First-principles data

Formula, Case, Method, Remark, Migration barrier of the Sn interstitial or interstitialcy (along [-101]) [eV], Migration barrier of the Sn interstitial or interstitialcy (along [1-21]) [eV]
interphase-boundary diffusion of Sn along coincidence-matched Cu(111)/β-Si3N4(0001), "surface cell ratio 9:1, misorientation 0°, ε1 = -0.3% and ε2 = -0.3% in Si3N4", r²SCAN, this method missed its lab check; an idealized interface; may depend on the cell's width, 2.23, 2.23